Computed values

Compound & Space group & Method & Reuss bulk modulus at room temperature from a machine-learning interatomic potential [GPa] \\
\hline
cubic OsHf & No. 221 & a learned potential, Reuss's bound at 300 K, on a structure that the potential relaxed and DFT didn't & 229.9 \\
cubic TcLiO$_{4}$ & No. 227 & a learned potential, Reuss's bound at 300 K, on a structure that the potential relaxed and DFT didn't & 38.8 \\
rhombohedral AlU$_{3}$O$_{12}$H$_{6}$ & No. 148 & PET-OMat, Reuss's bound at 300 K, on a structure that the potential relaxed and DFT didn't & 41 \\
tetragonal HgMgTe$_{2}$ & No. 122 & a learned potential, Reuss's bound at 300 K, on a structure that the potential relaxed and DFT didn't & 43.8 \\
rhombohedral MoVFeO$_{7}$ & No. 146 & PET-OMat, Reuss's bound at 300 K (on a structure that the potential relaxed and DFT didn't) & 19 \\
rhombohedral SnMgF$_{6}$ & No. 148 & a learned potential, Reuss's bound at 300 K, on a structure that the potential relaxed and DFT didn't & 14.1 \\
tetragonal Co$_{2}$CaB$_{2}$ & No. 139 & a learned potential, Reuss's bound at 300 K, on a structure that the potential relaxed and DFT didn't & 97 \\